Calculated properties

| formula | symmetry | functional | remark | formation energy per atom [eV per atom] |
|---|---|---|---|---|
| In5N2PAs2 | R3m | LDA | doubtful: it includes the strain energy of another functional's geometry | 0.00 |